DFT results

DFT (r2SCAN) run on intermetallic Ho₃Pd₂Ga₉ in #71 finished: electronic density of states at the Fermi level N(EF) = 0.17 per eV per atom
DFT (r2SCAN) run on calcium zinc germanide (Ca₅Zn₄Ge) in #123 finished: formation energy from the elements = -0.30 eV per atom
r2SCAN+rVV10 run on K2[B(OH)3](C2O4) in Pnma finished: c-axis electron effective mass = 2.6 m_e, effective mass of electrons along the crystallographic a axis = 2.9 m_e, electron effective mass along b = 5.7 m_e
DFT (r2SCAN) run on lanthanum iron cobalt silicide (La₂FeCoSi₂) in #115 finished: ε2 at 0.5 eV excluding the intraband (Drude) term = 20, ε2 at 0.75 eV excluding the intraband (Drude) term = 29, ε2 at 1 eV excluding the intraband (Drude) term = 35, ε2 at 1.25 eV excluding the intraband (Drude) term = 29, ε2 at 1.5 eV excluding the intraband (Drude) term = 23, ε2 at 2 eV excluding the intraband (Drude) term = 14
DFT (r2SCAN) run on intermetallic Sc₆AlBi₂ in #189 finished: ε2 at 0.5 eV excluding the intraband (Drude) term = 18, ε2 at 0.75 eV excluding the intraband (Drude) term = 23, ε2 at 1 eV excluding the intraband (Drude) term = 22, ε2 at 1.25 eV excluding the intraband (Drude) term = 15, ε2 at 1.5 eV excluding the intraband (Drude) term = 21, ε2 at 2 eV excluding the intraband (Drude) term = 16
r2SCAN+rVV10 shifted to the HSE06 gap run on zinc iridium bromide (Zn₂IrBr₈) in #12 finished: refractive index at 589 nm in a direction 22° from the a axis = 0.98, n (E ∥ b, λ = 589 nm) = 1.65, index of refraction at 589 nm for light polarized 21° from the c-axis = 2.11
DFT (r2SCAN) run on titanium selenide (Ti₂Se₃) in #15 finished: maximum ρλ over the transport axes = 93.8 ×10⁻¹⁶ Ω m²
hybrid DFT (HSE06) run on C₂CsGdO₆ in #2 finished: theoretical bandgap = 6.68 eV
DFT (r2SCAN) run on Sr4Pt2Al3 in C2/m finished: maximum ρλ over the transport axes = 46.5 ×10⁻¹⁶ Ω m²
DFT (r2SCAN) run on Cu5Zn4In in P4/mmm finished: modulus of rigidity = 41.5 GPa, Young modulus = 112 GPa, lateral contraction ratio ν = 0.35, crystal density = 8.69 g/cm3, bulk modulus (K) = 125 GPa, universal anisotropy index A^U = 5.0
DFT (r2SCAN) run on intermetallic Nb₆VRu in #139 finished: plasma energy ħω_p = 5.50 eV, RMS Fermi velocity = 5.05 ×10⁵ m/s, ρλ = 8.70 ×10⁻¹⁶ Ω m², minimum plasma energy ħω_p = 4.15 eV, largest principal plasma frequency = 6.06 eV, resistivity scaling figure of merit ρλ for the best axis = 7.17 ×10⁻¹⁶ Ω m²
DFT (r2SCAN) run on nickel tin telluride (NiSnTe) in #31 finished: CIELAB lightness L* = 81, a* coordinate in CIELAB color space = 4, b* coordinate in CIELAB colour space = 1, C* (CIELAB color) = 4